Computed values

We ran HSE06 on r²SCAN geometries on an In atom (bonded to 4 O; to 5 O without the defect; 2.35 Å from the defect) at an O vacancy (charge 0; the missing O was bonded to 3 In and 1 Zn; nearest metals Zn at 1.6 Å, In at 2.1 Å, In at 2.3 Å, In at 2.8 Å and In at 2.9 Å) in a-In–Ga–Zn–O with cation ratio In:Ga:Zn = 5:1:6 (remark: such values missed their lab check, which had only other elements; a learned potential made the glass) and found that its quadrupole coupling constant C_Q of ¹¹⁵In is 280 MHz.
When the P–vacancy complex (P_N–Vac_N) in GaN (gallium(III) nitride) (q = 0, point group Cs) is calculated with PBEsol at r²SCAN's lattice, the average P–Ga bond length over 4 bonds to the defect P is 2.233 angstrom.
We ran r²SCAN+rVV10 on the etch step XeF2(g) → F (on 1 Pt) + XeF (on 1 Pt) (XeF2 breaking its Xe-F bond) on bare Pt(111) (1.07 nm² cell) (remark: a structure isn't fully relaxed) and found that its r(F-Xe) at the TS, bond broken is 2.29 angstrom and its lower-bound estimate of the imaginary harmonic frequency at the transition state is 110 1/cm.
When Si-C bond breaking by HF in the water-solvated Si(OH)₃-CH₃ cluster model of a low-permittivity organosilicate (etchant 1 mol dm⁻³, 1 additional explicit solvent water, associative mechanism) is calculated with PBE0-D3(BJ)/SMD//B3LYP-D4 (remark: this method missed its lab check), the overall free-energy barrier ΔG‡ (25 °C, largest climb from the reactants or any earlier minimum) is 170.8 kJ mol⁻¹ and the log10 of the per-bond transition state theory rate in s⁻¹ at 25 °C in 1 M etchant is -17.1.
We ran HSE06 on r²SCAN+rVV10 geometries on aluminum-doped o-HfO₂ (Pbcn), dopant content 12.5% of cation sites, compensating oxygen-vacancy content 3.12% of oxygen sites (coherent with the (001) plane of the polar phase at 0% biaxial strain, in its own most stable orientation, one SQS supercell (Hf₂₈Al₄O₆₂)) (remark: not checked against measurements) and found that its theoretical band gap (counting any defect levels) is 5.66 eV.
We ran ωB97M-V//r²SCAN+rVV10 on the reaction In(OiPr)2* + F* + iPrOH(g) → In(OiPr)3* + HF(g) at a top In atom (originally bonded to 3 O and 3 F) on F-covered bixbyite In₂O₃(111) with 3.4 F atoms per nm² (1.78 nm² surface cell) (remark: not checked against measurements; a state may be metastable) and found that its reaction energy of the ligand's uptake is 0.08 eV.
We ran rev-vdW-DF2 on Mg-substituted ZrSi₂(021) (Si-terminated, one Si → Mg, site depth 5.3 Å) (b > a > c) (remark: this method missed its lab check on pure metals) and found that its substitutional formation energy E_form (Mg supplied by solid magnesium, Si removed to solid silicon) is 1.22 eV.
We ran harmonic transition-state theory on rev-vdW-DF2 on scission of a ring bond in cyclo[CCH(O)CH₂CH₂CCHCHCH]*, yielding CHCHCCH(O)CH₂CH₂CCH*, on Rh(100) (remark: this method missed its lab check on barriers) and found that its log10 of the rate constant of the forward reaction in s⁻¹ at 200 °C is 5.3, its log10 of the rate constant of the forward reaction in s⁻¹ at 300 °C is 6.8, its log10 of the rate constant of the forward reaction in s⁻¹ at 400 °C is 7.8 and its log10 k_r (s⁻¹) for the reverse reaction at 300 °C is 1.7.
When a Zn atom (bonded to 4 O; 3.28 Å from the defect) at an O vacancy holding two H (charge +2; as one H on metal and a hydroxyl; the missing O was bonded to 2 In and 2 Zn; nearest metals Zn at 1.9 Å, Zn at 1.9 Å, In at 2.6 Å, In at 2.9 Å and Zn at 3.3 Å) in amorphous In-Zn-O with In:Zn = 1:5 is calculated with LAK on r²SCAN geometries (remark: such values missed their lab check; a learned potential made the glass), the ⁶⁷Zn quadrupole coupling constant (C_Q) is 15.0 MHz.
When the gas-phase protolysis BBr2I + HI → BBrI2 + HBr is calculated with ωB97X-D3(BJ), the molar reaction entropy Δ_rS at T = 298 K and p = 1 bar is -0.2 J/(mol K) and the zero-point energy correction to the reaction enthalpy is 0.9 kJ mol⁻¹.
When substitutional Si on the Ru site at the Σ3 (112)[11̄0] symmetric tilt grain boundary of CsCl-type RuAl (solute at the most compressed Ru site of the GB, 1 atom per 0.87 nm²) is calculated with r²SCAN (remark: not checked against measurements; the host has moments that may be an artifact), the segregation energy relative to a substitutional site in bulk RuAl (negative = favorable segregation) is 0.49 eV.
When the reaction H(g) → H(surface) on H/NbN(100) with 20.6 H atoms nm⁻² adsorbed on the originally clean surface (0.78 nm² surface cell) is calculated with r²SCAN+rVV10 (remark: not checked against measurements; a rebuilt layer, which a real surface needn't reach), the mean energy change of the reaction on going from zero to this coverage is -2.50 eV.
We ran rev-vdW-DF2 on the band of the Si-H stretch of SiH bonded to three Si (2 modes per cell) at the reacting site after the step Ga(CH3)3(g) → Ga(CH3)2* + CH3* (at two bonded surface atoms (bare Si and bare Si)) on Si(110) with adsorbed H covering the rest of the surface (cell area 1.3 nm²) (remark: not checked against measurements; the product may have lower forms) and found that its IR intensity per cell from the dynamic dipole normal to the surface is 20 km/mol.
When Pd₂Si (palladium silicide) [P6̄2m] (Fe₂P-type phase, stretched in the [21̄1̄0] direction under uniaxial stress conditions) is calculated with r²SCAN, the transverse strain ε_⊥ orthogonal to [0001] and the load under an applied tensile strain of 13.8% is -3.8 %, the transverse strain ε_⊥ orthogonal to [0001] and the load under an applied tensile strain of 14.3% is -3.8 %, the transverse strain ε_⊥ orthogonal to [0001] and the load under an applied tensile strain of 15% is -3.7 % and the transverse strain ε_⊥ orthogonal to [0001] and the load under an applied tensile strain of 17.5% is -3.4 %.
We ran r²SCAN with a full core hole on an O atom (neighbours In at 2.11 Å (which has 4 O), In at 2.15 Å (6 O), In at 2.18 Å (5 O), In at 2.38 Å (6 O)) in amorphous In-Zn oxide (In:Zn = 5:1) (defect-free, quenched sample 1, 1 eV broadening, energy scale calibrated to ZnO's measured peak) (remark: such values missed their lab check; a learned potential made the glass) and found that its leading-edge position of the O K-edge XAS at σ_abs = 0.25 Mb is 531.86 eV, its O K-edge XAS centroid (528–548 eV) is 538.33 eV, its O K-edge XAS peak position (1st of 2 peaks) is 534.0 eV and its absorption peak position E_peak at the O K edge (peak 2 of 2) is 536.5 eV.
We ran dielectric-dependent range-separated hybrid r²SCAN on Ga adsorbed on free-standing single-layer 2H-MoTe₂ (remark: the defect holds the carrier little better than the perfect sheet does; a charge is only barely stable; such values missed their lab check) and found that its (0/1-) acceptor level above the valence band is 1.72 eV, its (0/1-) acceptor level below the conduction band is 0.18 eV and its Fermi-level position of the 0/-1 charge-state transition, with the vacuum level as zero is -3.68 eV.
When MoO₂Cl₂ adsorbed at the bare (100) facet of TaC (undissociated, 0.78 molecules/nm²) is calculated with vdW-DF2 (remark: the same calculation in r2SCAN+rVV10 missed its lab check), the adsorption energy E_ads (negative = exothermic) is -4.30 eV.
When one additional He atom incorporated in an amorphous TiN matrix (in one cell, at the most stable site, with nearby atoms N 2.33, N 2.43, Ti 2.43, N 2.47, Ti 2.87, Ti 2.88, Ti 2.89, Ti 3.05 Å away, without zero-point energy) is calculated with PBEsol on rescaled r²SCAN geometries (remark: not checked against measurements; a learned potential made the glass), the insertion energy at the most favourable site per atom, with respect to He gas is 0.58 eV.
We ran rev-vdW-DF2 on an ordered monolayer of the phosphonic acid C10H6F17O3P (R-PO(OH)2 → RPO3* + H2, R = 1H,1H,2H,2H-perfluorodecyl) on pristine (111) facet of Al (coverage 3.63 molecules nm⁻², 1 per surface cell) (remark: not checked against measurements) and found that its surface work function prior to functionalisation is 4.30 eV.
We ran r²SCAN on Os in an interstitial position (Osᵢ) in NiSi₂ (nickel disilicide) [Fm3̄m] (remark: not checked against measurements; it pushes an atom of Ni off its site) and found that its dissolution energy of Os, referenced to bulk Os is 0.60 eV.
We ran GGA-PBEsol on polar orthorhombic (Pca21) HfO2 with Y on 12.5% of the cation sites and compensating vacancies on 3.12% of the O sites ((111) film at -2% biaxial strain, one quasi-random Hf28Y4O62 cell) (remark: not checked against measurements) and found that its lattice parameter a is 5.190 angstrom, its b-axis lattice parameter is 5.030 angstrom and its cell length c is 5.090 angstrom.
We ran optB86b-vdW on a MoSe₂ monolayer on a polar single-layer CuBiP₂Se₆ substrate ((2×2)/(1×1) heterostructure, polar layer lattice-matched by strain, upon switching its polarization from away from to toward MoSe₂) (remark: not checked against measurements; sensitive to the choice of valence shells) and found that its area-normalised change in total energy is -1.05 meV/Å².
We ran HSE on an O vacancy holding one H (charge 0; as H on metal; the missing O was bonded to 1 Ga and 2 Zn; nearest metals Zn at 1.6 Å, Zn at 2.0 Å, Ga at 2.3 Å, In at 3.1 Å and Ga at 3.4 Å) in a-In–Ga–Zn–O with cation ratio In:Ga:Zn = 5:1:3 (remark: not checked against measurements; a learned potential made the glass; it may ionize in a larger cell) and found that its ΔE vs. the mean of the q+1 and q−1 charge states (state q never stable if ΔE > 0) is 1.09 eV.
We ran LAK ΔSCF on r²SCAN geometries on an O atom (neighbours Ga at 1.87 Å (which has 4 O), Ga at 1.88 Å (4 O), Ga at 2.03 Å (3 O); 2.61 Å from the defect) at an O vacancy holding one H (charge -1; as H on metal; the missing O was bonded to 2 Ga and 1 Zn; nearest metals Ga at 1.7 Å, Ga at 2.0 Å, Zn at 2.2 Å, Ga at 3.6 Å and Ga at 3.6 Å) in amorphous Ga-Zn-O with Ga:Zn = 1:1 (remark: not checked against measurements; a learned potential made the glass; metals trap two of the electrons; without the cell's charged background, about 0.2 eV higher per unit of positive charge) and found that its ΔBE(O 1s) relative to the O mean in the defect-free film is -0.14 eV.
When a Ga atom (bonded to 4 O; 3.77 Å from the defect) at interstitial H (charge +1; as a hydroxyl; nearest metals In at 2.6 Å, Zn at 2.7 Å, In at 2.8 Å, Zn at 2.9 Å and In at 3.0 Å) in a-In–Ga–Zn–O with cation ratio In:Ga:Zn = 1:2:1 is calculated with HSE06 on r²SCAN geometries (remark: such values missed their lab check; a learned potential made the glass), the ⁷¹Ga QCC (C_Q) is 22.8 MHz.
When carbon on the arsenic sublattice at the As-core 90° Shockley partial dislocation in BAs (boron arsenide) [F4̄3m] (Burgers vector 1/6⟨112⟩, line along ⟨110⟩, glide plane (111), core structure: glide set, with the double-period reconstruction, one defect per 13.5 Å of line) is calculated with r²SCAN, the d_min(C–X) in bulk, X = any neighboring atom, charge state -1 is 1.72 angstrom and the Löwdin charge of C in the bulk, charge state -1 is -0.32 e.
When the Al–S complex (Al_C–S_C) in C (carbon) [Fd3̄m] (most stable geometry for each charge state) is calculated with HSE, the minimum eigenvalue of the elastic dipole tensor P(q = -1), electron chemical potential at the VBM (positive for a defect that expands the host) is 32.5 eV, the intermediate principal value of the elastic dipole tensor (positive = expansive) for charge state -1, Fermi level at the VBM is 36.6 eV and the largest elastic dipole eigenvalue at charge -1, Fermi energy at the valence-band maximum (positive if the lattice expands) is 95.9 eV.
We ran binary-encounter-Bethe (BEB) theory on G0W0 levels//ωB97X-D3(BJ) on gaseous Mo(CO)3(CNMe) (name: tricarbonyl(methyl isocyanide)molybdenum) (remark: not checked against measurements) and found that its maximum total electron-impact ionization cross section is 23.6 Å² and its electron energy at the ionization cross section maximum is 78 eV.
We ran r²SCAN+rVV10 on the band of the antisymmetric Si-C stretch of CH3 bonded to Si (mixed with the rock of CH3 bonded to Si; skeletal bend at Si bonded to two C, N and O; one mode per cell) at the reacting site before the step O-H* + O-SiMe2(NMe2)* → (O)2SiMe2* + HNMe2 (earlier: SiMe2(NMe2)2 binds at O-H and loses NMe2 as HNMe2) on OH-terminated amorphous SiO₂ (4.1 OH nm⁻²) (cell area 1.5 nm²) (remark: one small patch, and a learned potential made the glass) and found that its assigned motion's contribution to the vibrational band is 52 %.
We ran DD-PBE0 on HSE06 geometries on substitutional Ga on the Zr site (Ga_Zr) in m-zirconium oxide (charge +2, spin 3/2, about C1 symmetry, nucleus: O with 1 Ga at 1.92 Å and 3 Zr at 2.22 to 2.47 Å, 3.25 Å from the atom with the most spin) (remark: a lower, rearranged state exists) and found that its ¹⁷O A_iso is -2.71 MHz, its ¹⁷O anisotropic HFCC A_aniso (A∥ = A_iso + 2A_aniso) is -3.03 MHz, its C_Q(¹⁷O) is -2.79 MHz and its ∫(ρ↑ − ρ↓) dV over the atom's Voronoi cell is 0.052 electrons.
We ran HSE06-D3(BJ)//r²SCAN+rVV10 on the reaction Mn* + 2 Cl* + 2 CH3CN(g) → Mn vacancy + MnCl2(CH3CN)2(g) at a top Mn atom (originally bonded to 5 Cl) on MnCl2(10-14) (1.58 nm² cell) (remark: not checked against measurements) and found that its energy of the overall reaction per atom removed is 1.50 eV.
We ran RPBE on Al diffusion along the Σ5 (001) twist grain boundary in bcc Mo (remark: the same calculation in r2SCAN missed its lab check) and found that its activation enthalpy of diffusion in the [310] direction, including any defect formation enthalpy is 2.45 eV, its activation enthalpy of diffusion in the [1̄30] direction, including any defect formation enthalpy is 2.45 eV, its activation energy in the easiest direction minus the bulk value is -1.53 eV and its lowest grain-boundary diffusion activation energy relative to bulk, including the segregation energy is -1.77 eV.